Formula  Case  Method  Remark  Dissociation energy D_0 [eV]
fragmentation pathway [RuOI₂]⁺ → RuOI + [I]⁺ (gas phase)  -  ωB97M-V//ωB97X-D3(BJ)  not checked against measurements; includes a large, rough spin-orbit shift; a ground state's spin is unsure  3.52
RuCl₂(NH₂)⁻(g) → RuCl₂(g) + NH₂⁻(g)  -  ωB97M-V//ωB97X-D3(BJ)  not checked against measurements  4.17
fragmentation pathway [CHBrI]⁺ → CBrI + [H]⁺ (gas phase)  -  ωB97M-V//ωB97X-D3(BJ)  not checked against measurements  9.36
gas-phase elimination of atomic chlorine from WClBr₂⁺ yielding WBr₂⁺  -  ωB97M-V//ωB97X-D3(BJ)  not checked against measurements; a ground state's spin is unsure  4.22
fragmentation pathway [WFCl]⁺ → WF + [Cl]⁺ (gas phase)  -  ωB97M-V//ωB97X-D3(BJ)  not checked against measurements; includes a large, rough spin-orbit shift  9.57
fragmentation pathway [NbOF]⁺ → NbO + [F]⁺ (gas phase)  -  ωB97M-V//ωB97X-D3(BJ)  not checked against measurements  15.37
the gas-phase dissociation c-C5F10⁻ → C5F9 (SMILES F[C]1C(F)(F)C(F)(F)C(F)(F)C1(F)F) + F⁻  parent molecule: decafluorocyclopentane  ωB97M-V//ωB97X-D3(BJ)  not checked against measurements  2.15
the gas-phase dissociation TiClBr3⁻ → TiClBr2 + Br⁻  -  ωB97M-V//ωB97X-D3(BJ)  not checked against measurements; unsure, as CCSD(T) disagrees  2.86
gas-phase dissociation GaCl2(dmp)⁺ → GaCl(dmp)⁺ + Cl  dmp: 3-dimethylaminopropyl  ωB97M-V//ωB97X-D3(BJ)  not checked against measurements  1.68
the gas-phase dissociation Zr(SiH3)Cl3⁺ → Zr(SiH3)Cl2 + Cl⁺  -  ωB97M-V//ωB97X-D3(BJ)  not checked against measurements  9.14
the gas-phase dissociation BMe2Et⁺ → BMeEt + CH3⁺  -  ωB97M-V//ωB97X-D3(BJ)  not checked against measurements  4.90
gas-phase dissociation Ge(OH)(OiPr)⁺ → Ge(OiPr) + OH⁺  -  ωB97M-V//ωB97X-D3(BJ)  not checked against measurements  8.34
the gas-phase dissociation NbCl4(NCO)⁺ → NbCl4⁺ + NCO  -  ωB97M-V//ωB97X-D3(BJ)  not checked against measurements  0.85
gas-phase dissociation norbornadiene⁺ → C7H7⁺ (SMILES C1=CC2C=C[C]1C2) + H  parent molecule: bicyclo[2.2.1]hepta-2,5-diene  ωB97M-V//ωB97X-D3(BJ)  not checked against measurements  3.68
the gas-phase dissociation BeF⁻ → Be + F⁻  -  ωB97M-V//ωB97X-D3(BJ)  not checked against measurements  3.48
gas-phase elimination of atomic chlorine from ZnCl₂(CO)⁺ yielding ZnCl(CO)⁺  -  ωB97M-V//ωB97X-D3(BJ)  not checked against measurements  0.96
the gas-phase dissociation Te(vinyl)2⁺ → Te(vinyl) + C2H3⁺  -  ωB97M-V//ωB97X-D3(BJ)  not checked against measurements  3.41
gas-phase dissociation Bi(OMe)⁺ → Bi + OCH3⁺ (rearranged)  -  ωB97M-V//ωB97X-D3(BJ)  not checked against measurements  1.75
gas-phase dissociation SnH2(NMe2)⁺ → SnH(NMe2) + H⁺  -  ωB97M-V//ωB97X-D3(BJ)  not checked against measurements  8.30
gas-phase dissociation (CF3)2CHOH⁻ (rearranged) → CF3CHCF3 + OH⁻  parent molecule: hexafluoroisopropanol  ωB97M-V//ωB97X-D3(BJ)  not checked against measurements  2.52
fragmentation pathway [W(O)H₂]⁺ → W(O)H + [H]⁺ (gas phase)  -  ωB97M-V//ωB97X-D3(BJ)  not checked against measurements  8.36
gas-phase dissociation InMe(iPr)⁺ → InMe⁺ + iPr  -  ωB97M-V//ωB97X-D3(BJ)  not checked against measurements  2.41
gas-phase dissociation TeHMe⁺ → TeH⁺ + CH3  -  ωB97M-V//ωB97X-D3(BJ)  not checked against measurements  2.91
unimolecular decomposition InFCl⁻ → Cl + InF⁻ in vacuum  -  ωB97M-V//ωB97X-D3(BJ)  not checked against measurements  4.80
gas-phase dissociation NbMe5⁺ → NbMe4 + CH3⁺  -  ωB97M-V//ωB97X-D3(BJ)  not checked against measurements  3.76
gas-phase dissociation SnMe3(OSiH3)⁺ → SnMe2(OSiH3) + CH3⁺  -  ωB97M-V//ωB97X-D3(BJ)  not checked against measurements  3.74
gas-phase dissociation SnMe(OMe)2⁺ → Sn(OMe)2 + CH3⁺  -  ωB97M-V//ωB97X-D3(BJ)  not checked against measurements  3.51
gas-phase dissociation SeMe(NCO)⁺ → Se(NCO)⁺ + CH3  -  ωB97M-V//ωB97X-D3(BJ)  not checked against measurements  3.13
unimolecular decomposition O₂CH⁻ → O + HCO⁻ in vacuum  parent molecule: the neutral radical of the formato ligand  ωB97M-V//ωB97X-D3(BJ)  not checked against measurements  7.42
gas-phase elimination of an atomic bromine anion from MoBr₂⁻ to leave MoBr  -  ωB97M-V//ωB97X-D3(BJ)  not checked against measurements  2.58
the gas-phase dissociation SbF2Br⁻ → SbFBr⁻ + F  -  ωB97M-V//ωB97X-D3(BJ)  not checked against measurements; a ground state's spin is unsure  4.56
gas-phase dissociation c-C3H6⁺ → C3H5 (SMILES [CH]1CC1) + H⁺  parent molecule: cyclopropane  ωB97M-V//ωB97X-D3(BJ)  not checked against measurements  8.37